formula  space group  method  density of states at the Fermi level [per eV per atom]
NbCo5Ga4  P4/mmm, No. 123  r2SCAN  0.32
Hf6Co7Ga16  Fm-3m, No. 225  r2SCAN  0.60